Computed values

r2SCAN gives Au4SnO4 [P42/n] a BTE-calculated LTC along the a axis at room temperature using r2SCAN of 0.99 W/mK, a lattice thermal conductivity along the b axis at room temperature (BTE, r2SCAN) of 0.99 W/mK, a κ$_L$ along c at room temperature (r2SCAN-BTE) of 0.95 W/mK, a phonon mean-free-path at a normalised accumulated thermal conductivity of 0.5 at room temperature (Peierls–Boltzmann equation, r²SCAN) of 7.4 nm, a directionally averaged lattice thermal conductivity κ$_l$ at room temperature for a monoisotopic composition (Peierls–Boltzmann equation, r2SCAN) of 0.98 W/mK and a 4-phonon to total scattering rate ratio for heat-carrying modes (phonon BTE, r2SCAN, 300 K) of 17.7 %.